DFT results

Compound & System & Method & Remark & Electric displacement field in the film's middle [μC/cm²] \\
\hline
short-circuited capacitor of tetragonal P4mm KNbO3(001) with Rh-terminated RhAl(001) electrodes & 16 cation planes thick, ending in NbO2 below and KO above, CsCl-type RhAl strained to fit the film, abrupt single-domain model, polarized toward the top interface, reached by spontaneous reversal from the opposite polarity & r2SCAN+rVV10 & not checked against measurements; the electrode is strained by up to 5.6%; sensitive to the k-mesh; carriers spilled into the film in r2SCAN+rVV10, so barriers and fields reflect a pinned band edge, not the interface & 35.1 \\